Formula, Symmetry, Functional, Remark, Result
Sc2OsCu, "P4/mmm, no. 123", DFT (r2SCAN), -, volume 16.8 Å³/atom
In2Ga2P3As, Pm, GW (G0W0@PBE), -, theoretical E_g^dir 0.865 eV
Cr5Co, "Cmmm, no. 65", MEAM (force field), -, Hill-averaged shear modulus G_H 78.18 GPa; VRH Young's modulus 206.0 GPa; Hill-averaged Poisson ratio 0.318; v_L (polycrystal) 6.211 km s⁻¹; polycrystalline shear wave velocity 3.210 km s⁻¹; Debye characteristic temperature from elastic data 472.2 K
Na4BaAs2, "R-3m, no. 166", DFT (PBEsol), -, m_h* (harmonic average over directions) 0.609 m_0
CrFe6Ge6, P6/mmm, DFT (r2SCAN), -, density 7.764 g cm⁻³; average nearest-neighbor distance ⟨d_NN⟩ 2.518 Å; cell parameter a 5.017 Å; c lattice constant 8.073 Å; mean distance d_avg of the 20 nearest atoms from the Cr site 3.069 Å
Ag3PtGa3Ge2, "P-62m, no. 189", DFT (r2SCAN), -, density 9.114 g cm⁻³; average nearest-neighbor distance ⟨d_NN⟩ 2.697 Å; cell parameter a 7.333 Å; c lattice constant 3.416 Å; mean distance d_avg of the 11 nearest atoms from the Ag site 2.955 Å
LiLu2NbO6, "P21/c, no. 14", hybrid DFT (HSE06), -, theoretical E_g^dir 5.309 eV
Mn3PdNi4, I4/mmm, SevenNet-0 (machine-learned potential), doubtful: it relaxed to a cell whose proportions differ from the given one's by over 8%, volume 12.6 Å³/atom